{"compound": "BaCaFeF7", "space_group": "No. 14", "method": "r²SCAN+U shifted to the HSE06 gap", "long-wavelength index of refraction": 1.53, "electronic dielectric constant": 2.34, "refractive index n (λ = 589 nm)": 1.54, "birefringence in the long-wavelength limit": 0.021, "birefringence Δn at 589 nm": 0.023, "reciprocal dispersive power": 62}
{"compound": "K2Sb(SO4)F3", "space_group": "No. 19", "method": "r²SCAN shifted to the HSE06 gap", "long-wavelength index of refraction": 1.59, "electronic dielectric constant": 2.52, "refractive index n (λ = 589 nm)": 1.61, "birefringence in the long-wavelength limit": 0.040, "birefringence Δn at 589 nm": 0.045, "reciprocal dispersive power": 47}
{"compound": "Fr3RbNa2Bi2", "space_group": "No. 156", "method": "r²SCAN+rVV10 shifted to the HSE06 gap", "long-wavelength index of refraction": 2.97, "electronic dielectric constant": 8.84, "refractive index n (λ = 589 nm)": 2.70, "birefringence in the long-wavelength limit": 0.214, "birefringence Δn at 589 nm": 0.455, "direct optical absorption onset E_onset at 1 μm⁻¹ [eV]": 0.57}
{"compound": "NaInGeS3", "space_group": "No. 11", "method": "r²SCAN+rVV10 shifted to the HSE06 gap", "long-wavelength index of refraction": 2.63, "electronic dielectric constant": 6.91, "refractive index n (λ = 589 nm)": 2.93, "birefringence in the long-wavelength limit": 0.389, "birefringence Δn at 589 nm": 0.715, "direct optical absorption onset E_onset at 1 μm⁻¹ [eV]": 1.87}
{"compound": "BaCu3GaS4", "space_group": "P3221", "method": "r²SCAN shifted to the HSE06 gap", "long-wavelength index of refraction": 2.56, "electronic dielectric constant": 6.53, "refractive index n (λ = 589 nm)": 2.77, "birefringence in the long-wavelength limit": 0.042, "birefringence Δn at 589 nm": 0.057, "direct optical absorption onset E_onset at 1 μm⁻¹ [eV]": 2.41}
{"compound": "B4 zinc oxide", "method": "r²SCAN shifted to the HSE06 gap", "long-wavelength index of refraction": 1.94, "electronic dielectric constant": 3.77, "refractive index n (λ = 589 nm)": 2.05, "birefringence in the long-wavelength limit": 0.010, "birefringence Δn at 589 nm": 0.004, "direct optical absorption onset E_onset at 1 μm⁻¹ [eV]": 2.55, "measured": "refractive index 2.1 (at 550 nm, transparent contact layer material), electronic permittivity 3.75 (wurtzite), size of the birefringence 0.016 (zincite, at 589 nm, natural crystal, 99.63% ZnO)"}
{"compound": "potassium tetrafluoroargentate(III)", "space_group": "No. 140", "method": "r²SCAN shifted to the HSE06 gap", "long-wavelength index of refraction": 1.61, "electronic dielectric constant": 2.60, "refractive index n (λ = 589 nm)": 1.65, "birefringence in the long-wavelength limit": 0.128, "birefringence Δn at 589 nm": 0.143, "reciprocal dispersive power": 25}
{"compound": "FrNa2TaSe4", "space_group": "I-42m", "method": "r²SCAN+rVV10 shifted to the HSE06 gap", "long-wavelength index of refraction": 2.14, "electronic dielectric constant": 4.57, "refractive index n (λ = 589 nm)": 2.29, "birefringence in the long-wavelength limit": 0.005, "birefringence Δn at 589 nm": 0.001, "reciprocal dispersive power": 8.7}
{"compound": "RbLiSeO4", "space_group": "No. 173", "method": "r²SCAN shifted to the HSE06 gap", "long-wavelength index of refraction": 1.57, "electronic dielectric constant": 2.48, "refractive index n (λ = 589 nm)": 1.59, "birefringence in the long-wavelength limit": 0.006, "birefringence Δn at 589 nm": 0.006, "reciprocal dispersive power": 60}
{"compound": "Sr4Sn3VO12", "space_group": "No. 69", "method": "r²SCAN+U shifted to the HSE06 gap", "long-wavelength index of refraction": 1.95, "electronic dielectric constant": 3.79, "refractive index n (λ = 589 nm)": 1.99, "reciprocal dispersive power": 32, "direct optical absorption onset E_onset at 1 μm⁻¹ [eV]": 3.00, "calculated E_onset − E_g [eV]": 0.25}
{"compound": "CaMgPuO6", "space_group": "No. 163", "method": "r²SCAN shifted to the HSE06 gap", "long-wavelength index of refraction": 2.18, "electronic dielectric constant": 4.75, "refractive index n (λ = 589 nm)": 2.37, "birefringence in the long-wavelength limit": 0.093, "birefringence Δn at 589 nm": 0.075, "direct optical absorption onset E_onset at 1 μm⁻¹ [eV]": 2.34}
{"compound": "Nd2(CN2)S2", "space_group": "No. 12", "method": "r²SCAN shifted to the HSE06 gap", "long-wavelength index of refraction": 2.29, "electronic dielectric constant": 5.23, "refractive index n (λ = 589 nm)": 2.38, "birefringence in the long-wavelength limit": 0.351, "birefringence Δn at 589 nm": 0.395, "reciprocal dispersive power": 18}
{"compound": "C18H24CuN6O6", "space_group": "P-1", "method": "r²SCAN+rVV10 shifted to the HSE06 gap", "long-wavelength index of refraction": 1.72, "electronic dielectric constant": 2.95, "refractive index n (λ = 589 nm)": 1.75, "birefringence in the long-wavelength limit": 0.233, "birefringence Δn at 589 nm": 0.256, "reciprocal dispersive power": 30}
{"compound": "NaLuZn2F8", "space_group": "No. 97", "method": "r²SCAN shifted to the HSE06 gap", "long-wavelength index of refraction": 1.50, "electronic dielectric constant": 2.24, "refractive index n (λ = 589 nm)": 1.51, "birefringence in the long-wavelength limit": 0.010, "birefringence Δn at 589 nm": 0.010, "reciprocal dispersive power": 94}
{"compound": "Sr2NiPoO6", "space_group": "No. 12", "method": "r²SCAN+U shifted to the HSE06 gap", "long-wavelength index of refraction": 2.26, "electronic dielectric constant": 5.13, "refractive index n (λ = 589 nm)": 2.54, "birefringence in the long-wavelength limit": 0.043, "birefringence Δn at 589 nm": 0.080, "direct optical absorption onset E_onset at 1 μm⁻¹ [eV]": 2.19}
{"compound": "CeAl2PuO6", "space_group": "C2", "method": "r²SCAN+U shifted to the HSE06 gap", "long-wavelength index of refraction": 2.07, "electronic dielectric constant": 4.27, "refractive index n (λ = 589 nm)": 2.14, "birefringence in the long-wavelength limit": 0.040, "birefringence Δn at 589 nm": 0.063, "direct optical absorption onset E_onset at 1 μm⁻¹ [eV]": 2.69}
{"compound": "TlFe2PdBr8", "space_group": "Cm", "method": "r²SCAN+U+rVV10 shifted to the HSE06 gap", "long-wavelength index of refraction": 2.26, "electronic dielectric constant": 5.09, "refractive index n (λ = 589 nm)": 2.65, "birefringence in the long-wavelength limit": 0.022, "birefringence Δn at 589 nm": 0.286, "direct optical absorption onset E_onset at 1 μm⁻¹ [eV]": 1.59}
{"compound": "Li3Zn(CO3)(PO4)", "space_group": "P21", "method": "r²SCAN shifted to the HSE06 gap", "long-wavelength index of refraction": 1.60, "electronic dielectric constant": 2.57, "refractive index n (λ = 589 nm)": 1.62, "birefringence in the long-wavelength limit": 0.072, "birefringence Δn at 589 nm": 0.074, "reciprocal dispersive power": 73}
{"compound": "BaMoTeO5F2", "space_group": "No. 14", "method": "r²SCAN shifted to the HSE06 gap", "long-wavelength index of refraction": 1.99, "electronic dielectric constant": 3.97, "refractive index n (λ = 589 nm)": 2.06, "birefringence in the long-wavelength limit": 0.124, "birefringence Δn at 589 nm": 0.157, "reciprocal dispersive power": 21}
{"compound": "Cu2TeBr6", "space_group": "No. 148", "method": "r²SCAN+rVV10 shifted to the HSE06 gap", "long-wavelength index of refraction": 2.59, "electronic dielectric constant": 6.73, "refractive index n (λ = 589 nm)": 3.14, "birefringence in the long-wavelength limit": 0.297, "birefringence Δn at 589 nm": 0.589, "direct optical absorption onset E_onset at 1 μm⁻¹ [eV]": 2.40}
{"compound": "C18H14Cl2CoN2", "space_group": "P2/c", "method": "r²SCAN+rVV10 shifted to the HSE06 gap", "long-wavelength index of refraction": 1.84, "electronic dielectric constant": 3.37, "refractive index n (λ = 589 nm)": 1.89, "birefringence in the long-wavelength limit": 0.315, "birefringence Δn at 589 nm": 0.352, "reciprocal dispersive power": 22}
{"compound": "polonium dioxide", "space_group": "No. 225", "method": "r²SCAN shifted to the HSE06 gap", "long-wavelength index of refraction": 2.61, "electronic dielectric constant": 6.84, "refractive index n (λ = 589 nm)": 2.74, "reciprocal dispersive power": 17, "direct optical absorption onset E_onset at 1 μm⁻¹ [eV]": 4.19, "calculated E_onset − E_g [eV]": 1.61}
{"compound": "Zn2(SeO4)(TeO3)", "space_group": "P21", "method": "r²SCAN shifted to the HSE06 gap", "long-wavelength index of refraction": 1.86, "electronic dielectric constant": 3.45, "refractive index n (λ = 589 nm)": 1.89, "birefringence in the long-wavelength limit": 0.033, "birefringence Δn at 589 nm": 0.036, "reciprocal dispersive power": 37}
{"compound": "K3PbMg2Cl9", "space_group": "P-3m1", "method": "r²SCAN+rVV10 shifted to the HSE06 gap", "long-wavelength index of refraction": 1.72, "electronic dielectric constant": 2.96, "refractive index n (λ = 589 nm)": 1.75, "birefringence in the long-wavelength limit": 0.036, "birefringence Δn at 589 nm": 0.040, "reciprocal dispersive power": 32}